compound & space group & case & functional & remark & ΔE$_{f}$ [eV per atom] \\
\hline
WMoSSe$_{3}$ & Cm & 2D form, layer number N = 1 & PBE+D3(BJ) & - & -0.60 \\
LiMgN & P4$_{2}$/mmc & - & r²SCAN+rVV10 & doubtful: it includes the strain energy of another functional's geometry & -0.79 \\
CdTiBr$_{3}$Cl$_{3}$ & - & 2D form & PET-OMat-S (machine-learned potential) & - & -1.38 \\
MoP & P$\bar{6}$m2 & - & RPBE & doubtful: it includes the strain energy of another functional's geometry & -0.63 \\
Y$_{2}$Sc$_{3}$N$_{5}$ & Immm & - & MACE-MPA-0 (machine-learned potential) & - & -1.82 \\
ordered GaTe$_{0.5}$Se$_{0.5}$ & Cm & 2D form, layer number N = 1 & PBE+D3(BJ) & - & -0.35 \\
ScCuS$_{2}$ & P3m1 & - & PBE & - & -1.29 \\
KMgSb & P4/nmm & - & PBE & - & -0.59 \\